Task: estimate the r2SCAN+rVV10 result for Ruddlesden-Popper Sr4Sn3O10 (stress-free, space group P21/c) (remark: not checked against measurements; the Ruddlesden-Popper cell can't hold tilts that may lower it).
Answer: effective CN of Sn atoms 6, max. Sn displacement from ideal site 0.08 Å and max. O displacement from ideal site 0.39 Å